Computed values

At the r²SCAN level, Ni4RhCu7 in P-1 shows a volume of 11 Å³ per atom.

At the r2SCAN+rVV10 level, InAlS3 in Cmc21 shows a field gradient Vzz (In) of 3.90 ×10²¹ V/m², a field gradient's asymmetry (In) of 0.55, a quadrupole coupling size (In) of 72.7 MHz, a highest NQR line (In) of 11.8 MHz, a field gradient Vzz (Al) of 1.57 ×10²¹ V/m² and a field gradient's asymmetry (Al) of 0.31.

According to r2SCAN+U, FrVO(PO4) in P212121 has a magnetic moment of 0.1 μB per atom.

According to r²SCAN, TiCo3B2 in P6/mmm has a volume of 10 Å³ per atom.